Computed values

With rev-vdW-DF2, we obtain for LaZnPTe (R-3m, #166) an energy of formation of -0.88 eV per atom.

With DFT-PBEsol, we obtain for C32H34N2O2Te2 (P-1, #2) (remark: doubtful: it includes the strain energy of another functional's geometry) an energy of formation of -0.10 eV per atom.

With vdW-DF, we obtain for CaZrO3 (Amm2) (on the lattice of PbZrO3) a calculated band gap of 3.45 eV.

With DFT-r2SCAN, we obtain for NbOI2 (C2/m, #12) a calculated smallest direct gap of 0.952 eV.